[r²SCAN] monoclinic HfO2 in P21/c, interstitial Cu, charge -1: average net Bader charge of 2 oxygen atoms at a distance of 2.0 Å from the defect centre = -1.29 e, average net Bader charge of 2 oxygen atoms at a distance of 2.4 Å from the defect centre = -1.36 e, Bader charge of one Hf atom 2.5 Å from the defect center = 2.46 e, Bader charge on a single Hf atom at 2.6 Å from the defect centre, the lower of 2 distinct values there = 2.48 e, net Bader charge of one hafnium atom located 2.6 Å from the center of the defect, for the higher-valued of 2 kinds of site there = 2.59 e, average net Bader charge of 2 hafnium atoms at a distance of 2.8 Å from the defect centre = 2.59 e
[r²SCAN on r²SCAN+rVV10 geometries] hydroxylated α-Al2O3(0001) (15.3 bridging OH/nm²), surface O atom (bonded to Al, and to Mo of the adsorbate; 0.6 Å above the adsorbate-free surface's top heavy atom) beside the adsorbed product of the step O-H* + MoF6 → O-MoF5* + HF, surface coverage 0.73 nm⁻² (remark: the product may have lower forms): ground-state QTAIM charge of O = -1.01 e
[r²SCAN on r²SCAN+rVV10 geometries] (101) face of alpha-cristobalite SiO2 carrying 4.9 hydroxyls per square nanometre as single silanols, surface O atom (bonded to H and Si, and to Hf of the adsorbate; level with the adsorbate-free surface's top heavy atom) beside the adsorbed product of the step O-Hf(C5H5)(NMe2)2* + NH3 → O-Hf(NH2)(NMe2)2* + CpH (earlier: HfCp(NMe2)3 binds at O-H and loses NMe2 as HNMe2), surface coverage 0.61 nm⁻² (remark: the product may have lower forms): ground-state QTAIM charge of O = -1.49 e, Bader charge on core-ionised O, counting the hole's positive charge = -0.92 e
[r²SCAN] InGaZnO4 (IGZO) in #10, complex of a magnesium-for-zinc substitution and a tin-for-gallium substitution, +1 charge state, Ga and Zn arranged in ordered rows: Bader charge of one O atom 1.0 Å from the defect center = -1.35 e, 2-atom average QTAIM charge for the lower-valued of 2 kinds of O site 2.6 Å from the defect centre = -1.36 e, mean net Bader charge of 2 oxygen atoms located 2.6 Å from the center of the defect (algebraically higher of 2 site types there) = -1.29 e, Bader charge of one O atom 2.7 Å from the defect center = -1.30 e, Bader charge of one Zn atom 2.8 Å from the defect center = 1.32 e, Bader charge of one O atom 2.8 Å from the defect center = -1.34 e